First-principles data

When an extra Au atom in amorphous Ta4N5 (relaxed from the largest voids, mean over sites) is calculated with RPBE on r2SCAN geometries (remark: the same calculation in r2SCAN missed its lab check; a learned potential made the glass; single hops understate the barrier to diffusion), the energy barrier of the most facile single hop is 2.16 eV.
We ran RPBE on r2SCAN geometries on dissolved Be in W2C (space group P-31m) (rich limits from the elemental reference phases or the onset of spontaneous vacancy formation, neglecting secondary compound phases) (remark: not checked against measurements) and found that its W-rich equilibrium activation enthalpy of interstitial diffusion, with its most stable site as the zero of energy is 3.00 eV and its C-rich equilibrium activation enthalpy of interstitial diffusion, with its most stable site as the zero of energy is 3.05 eV.
We ran DFT-r2SCAN on the 14 O atoms (those within 4 Å of the defect) at an O vacancy holding one H (charge +1; as H on metal; the missing O was bonded to 2 Ga and 1 Zn; nearest metals Ga at 2.1 Å, Zn at 2.4 Å, Ga at 2.5 Å, Ga at 2.6 Å and Zn at 3.2 Å) in amorphous Ga-Zn oxide (Ga:Zn = 2:1) (remark: not checked against measurements; a learned potential made the glass; without the cell's charged background, about 0.2 eV higher per unit of positive charge) and found that its average defect-induced change in the initial-state O 1s binding energy of the same atoms is 0.21 eV.
We ran DD-r2SCAN on a Re atom occupying a Si lattice site (ReSi) in zinc blende Si0.5Ge0.5 (ordered alloy, ground-state structure in each charge state) (remark: not checked against measurements) and found that its charge-state +1 relaxation volume, Fermi level pinned to the valence band edge is 4.9 Å3, its defect relaxation volume in charge state +1 at EF = E_CBM is 2.3 Å3, its sensitivity of the defect formation energy to biaxial tensile strain in the (001) plane, charge state +1, electron chemical potential at the VBM is -34 meV/% and its ∂E_form/∂ε for [110] uniaxial loading with free lateral relaxation, tensile strain positive, charge +1, Fermi energy at the VBM is -17 meV/%.
We ran transition-state theory on RPBE with r2SCAN+rVV10's prefactor on a single Sn atom adsorbed at the B step edge (triangular microfacet) of Au(111) (remark: the same calculation in r2SCAN+rVV10 missed its lab check on barriers) and found that its step-down hop rate per path at 25 °C is 940000 s⁻¹, its step-down hop rate per path at 100 °C is 1.7e+07 s⁻¹, its step-down hop rate per path at 250 °C is 4.5e+08 s⁻¹ and its step-down hop rate per path at 400 °C is 2.8e+09 s⁻¹.
When gaseous NH2 (name: amino radical) is calculated with binary-encounter-Bethe (BEB) theory on G0W0 levels//ωB97X-D3(BJ) (remark: not checked against measurements), the Maxwellian electron-impact ionization rate coefficient at Te = 2 eV is 2.9e-17 m³/s, the Maxwellian electron-impact ionization rate coefficient at Te = 3 eV is 3.3e-16 m³/s, the Maxwellian electron-impact ionization rate coefficient at Te = 5 eV is 2.6e-15 m³/s and the Maxwellian electron-impact ionization rate coefficient at Te = 10 eV is 1.6e-14 m³/s.
When the step SiCl4* → SiCl3* + Cl* on EtCp-precovered CoSi(100) (Co/Si termination, 1.9 EtCp nm⁻²) (supercell area of 1.56 nm²) is calculated with optB88-vdW//rev-vdW-DF2 (remark: the same calculation in rev-vdW-DF2 missed its lab check on clean surfaces' barriers; any barrier to entering the layer is left out; DFT didn't follow the whole path), the ETS − E(gas-phase reactant) is -0.25 eV.
We ran RPBE ΔSCF on r2SCAN+rVV10 geometries on a C atom (in C2H5Zn; bonded to 2 H, C and Zn) of reacted ZnEt2 (split into C2H5Zn (on Ru) and C2H5 (on Ru)) on Ru(0001) surface with a 1/4 ML p(2×2) oxygen adlayer in hcp hollow sites (coverage 0.57 × 10¹⁴ cm⁻²) (remark: its lab check passed, but had no case like this; other products may be lower) and found that its EB(C 1s) (EF = 0, calibrated to one experimental line) is 283.19 eV.
We ran DFT-r2SCAN on Ga-site-doped GaN (P63mc, [Sc]/([Sc]+[Ga]) = 2.78%, N_Sc = 1.2×10²¹ cm⁻³) (periodically doped with neutral impurities, r2SCAN cell parameters from before doping, excluding SOC) (remark: not checked against measurements) and found that its VBM shift upon doping, with host-core alignment is -0.050 eV, its fraction of spectral weight preserved at the valence band edge is 97 %, its VBM weight on Sc is 0.8 %, its ΔEC on doping (host-core aligned) is 0.060 eV, its unfolded weight at the conduction band edge Ec is 98 % and its Sc contribution to the conduction band minimum is 0.4 %.
We ran harmonic transition-state theory on RPBE//rev-vdW-DF2 on *BH3 → *BH2 + *H on Mo(321) predosed with iodine to 6.3 atoms nm⁻² (supercell area of 1.11 nm²) and found that its log10 k_fwd (s⁻¹) at 200 °C is 9.1, its log10 k_fwd (s⁻¹) at 300 °C is 9.9, its log10 k_fwd (s⁻¹) at 400 °C is 10.4 and its log10 of the reverse rate constant in s⁻¹ at 300 °C, per site at unit coverages is 6.2.
We ran r2SCAN-D4/SMD//B3LYP-D4 on F⁻-mediated splitting of Sc(OH)2(H2O)-OSc(OH)2(H2O) (Sc2O3 model cluster) at its Sc–O bond under aqueous conditions (3 added explicit waters, c(etchant) = 1 mol/L, via initial addition of the new group to the metal) (remark: this method missed its lab check; includes the metal's uptake of water; the metal may hold too few waters; forms with a further bridge, which can be much lower, were left out) and found that its ΔG of the reactant complex vs. separated reactants (25 °C) is -56.8 kJ mol⁻¹, its G(TS1) − G(separated reactants) for Sc–F formation at 25 °C is -33.4 kJ mol⁻¹, its relative Gibbs energy of TS2 (Sc-O cleavage and H transfer, 25 °C, separated reactants = 0) is -56.9 kJ mol⁻¹ and its G_rel of the product complex (25 °C, reference: infinitely separated reactants) is -58.5 kJ mol⁻¹.
When the recoil ejection of OH from the surface of fluorinated monoclinic HfO2(001), with 7.6 bridging F per nm², then modified (added HF: 0.9 per nm²) (OH recoiling as a unit along the outward normal, bound to the surface by 2 O–Hf bonds, its O initially 0.96 Å below the uppermost atom, 1.06 nm² supercell at 0 K) is calculated with r2SCAN molecular dynamics (remark: not checked against measurements; the threshold for a recoil of one of its atoms alone could be quite different), the minimum recoil energy for ejection is 7.26 eV and the recoil threshold in units of the frozen-atom removal energy is 1.13.
We ran r2SCAN+rVV10//rev-vdW-DF2 on the reaction SiH3CH3* → SiH2CH3* + H* on Si-terminated Mo3Si(110) precovered with 7.4 CH3 per nm² (1.35 nm² cell) (remark: the same calculation in rev-vdW-DF2 missed its lab check on clean surfaces' barriers; the layer rearranges into a lower form than its reference; the layer has a lower arrangement that the search missed; the layer rearranges into a higher form than its reference, and a lower one may exist) and found that its activation energy of the reverse reaction from the separately adsorbed products is 0.69 eV.
We ran ωB97M-V/SMD//B3LYP-D4 on the aqueous cleavage of the Mo-O bond of MoO2(OH)-OMoO2OH (a cluster model of MoO3) by HF2⁻ (2 further explicit waters, etchant at 1 mol/L, an alternative to the lowest path found, a path on which the metal first binds the new group) (remark: this method missed its lab check; the metal has fewer neighbors than in many solids, so may react far more easily than its film; the metal may hold too few waters; ωB97M-V's barriers on metals are below measured ones; forms with a further bridge, which can be much lower, were left out) and found that its Gibbs energy of activation at 25 °C taken as the largest increase from the reactants or any preceding minimum is 33.6 kJ mol⁻¹.
We ran DFT-HSE06 on a defect pair of a Ca atom occupying an Al lattice site and a Ca atom occupying an Al lattice site (CaAl–CaAl) in AlN (charge 0, spin 1, about C1 symmetry, nucleus: Al with 4 N at 1.86 to 1.90 Å, 3.81 Å from the atom with the most spin) and found that its ²⁷Al quadrupolar coupling constant is 6.16 MHz, its asymmetry parameter η is 0.81, its atomic spin population (Voronoi partitioning) is -0.004 electrons, its s contribution to the site's PAW-sphere spin magnetisation is -0.003 electrons, its p-projected spin magnetization within the atom's PAW sphere is -0.006 electrons and its integrated d spin density inside the atomic PAW sphere is 0.003 electrons.
When a defect pair of a N atom occupying an O lattice site and a Zn atom occupying a Cu lattice site (NO–ZnCu) in cuprite (Cu2O) (charge 0, atom: Cu with 1 N at 1.82 Å and 1 O at 1.86 Å, 1.8 Å from the defect) is calculated with r2SCAN ΔSCF (remark: such values missed their lab check, which had only other elements), the Cu 2p binding energy shift with respect to the pristine bulk is -0.05 eV, the Cu 2p initial-state CLS vs. defect-free bulk is 0.04 eV and the core-hole screening component of the copper 2p XPS chemical shift vs. the defect-free crystal is -0.09 eV.
When a Zn atom (bonded to 4 O; 2.37 Å from the defect) at interstitial H (charge -1; as a hydroxyl; nearest metals Zn at 2.4 Å, Zn at 2.4 Å, Ga at 2.8 Å, In at 2.9 Å and Ga at 3.0 Å) in a-InGaZnO (In:Ga:Zn = 2:1:1) is calculated with HSE06 on r2SCAN geometries (remark: such values missed their lab check; a learned potential made the glass; it may ionize in a larger cell; metals trap two of the electrons, and in HSE06 such forms are almost never as stable as charge +1), the ⁶⁷Zn C_Q is 19.1 MHz.
We ran LAK with a full core hole on r2SCAN geometries on an O atom (of a hydroxyl; neighbours Zn at 2.02 Å (which has 4 O), Zn at 2.06 Å (4 O), In at 2.20 Å (5 O); H at 0.990 Å; 0.99 Å from the defect) at interstitial H (charge +1; as a hydroxyl; nearest metals Zn at 2.4 Å, Zn at 2.4 Å, Zn at 2.6 Å, Zn at 2.6 Å and In at 2.6 Å) in amorphous In-Zn oxide (In:Zn = 1:3) (remark: such values missed their lab check; a learned potential made the glass) and found that its shift in the O K-edge absorption threshold with respect to the same atom without the defect is 1.96 eV and its O K-edge XAS centroid shift vs. the same atom in the defect-free structure is 1.06 eV.
When an Au substitutional on N in Nb4N3 (space group I4/mmm) (most stable of the symmetry-inequivalent sites) is calculated with PBEsol on r2SCAN geometries (remark: not checked against measurements), the heat of solution of gold (references: bulk Au, N2) is 8.13 eV.
When an O vacancy near the interfaces of ZrO2 over SiO2 on Si(001) (2.3 Å into amorphous SiO2 from interface 3 (second SiO2/ZrO2 interface), site bonded to 2 Si) is calculated with TASK (remark: one site in one model; includes a wider rearrangement of the stack; not converged with the cell's size; the same calculation in HSE06 missed its lab check), the effective correlation energy U_eff at charge state +1 is -1.62 eV.
We ran ωB97M-V/SMD//B3LYP-D4 on Si–N bond rupture upon H3PO4 attack on the silicon nitride model compound SiF3-NHSi(OH)3 in aqueous media (associative pathway, 3 additional explicit waters, etchant concentration 1 mol/L) (remark: this method missed its lab check; the vibrations don't confirm a saddle) and found that its G(TS1) − G(separated reactants) for Si–O formation at 25 °C is 23.0 kJ mol⁻¹.
We ran r2SCAN on rescaled PBEsol geometries on a free-standing 1.91 nm diameter [110] nanowire of CoAl (space group Pm-3m) (wire stoichiometry Al51Co51, 102 atoms in the 1D unit cell) (remark: not checked against measurements) and found that its formation energy per atom relative to the parent bulk crystal at 0 K is 0.401 eV per atom and its energy relative to bulk, normalised to the nominal surface area (T = 0 K) is 2.73 J m⁻².
We ran DFT-r2SCAN on an O atom (bonded to 1 In and 2 Ga; 2.37 Å from the defect) at interstitial H (charge +1; as a hydroxyl; nearest metals Ga at 2.5 Å, In at 2.6 Å, Ga at 2.6 Å, Ga at 2.7 Å and In at 2.8 Å) in amorphous oxide of In and Ga in the atomic ratio 1:5 (remark: not checked against measurements; a learned potential made the glass; without the cell's charged background, about 0.2 eV higher per unit of positive charge; with the core hole its sign may differ) and found that its initial-state O 1s core-level shift (CLS) from the mean O binding energy in the defect-free film is 0.42 eV and its initial-state contribution to the O 1s binding energy shift, referenced to the same atom with no defect present is 0.17 eV.
We ran DFT-r2SCAN on RuSi (space group Pm-3m) (compressive loading in the [100] direction, uniaxial stress state) (remark: past the first instability in r2SCAN) and found that its compressive load per unit instantaneous area at 12% axial shortening is 83.5 GPa, its compressive load per unit instantaneous area at 14% axial shortening is 99.7 GPa, its compressive load per unit instantaneous area at 16% axial shortening is 103.6 GPa, its compressive load per unit instantaneous area at 17% axial shortening is 102.0 GPa and its compressive load per unit instantaneous area at 18% axial shortening is 97.4 GPa.